crystal; space group; functional; result
palladium aluminum gallium oxide Pd3Al2GaO6; C2/m; r2SCAN; "mean distance from Ga to its 6 nearest neighbours 1.966 Å; mean distance from Al to its 6 nearest neighbours 1.898 Å"
scandium gallium indium nitride Sc3GaInN5; Imm2; HSE06; mean distance from Ga to its 6 nearest neighbours 2.192 Å
indium gallium aluminum oxide InGa5Al2O12; P1; HSE06; mean distance from Ga to its 6 nearest neighbours 2.022 Å
MgAlGaO4; Cmc21; HSE06; mean distance from Ga to its 6 nearest neighbours 1.992 Å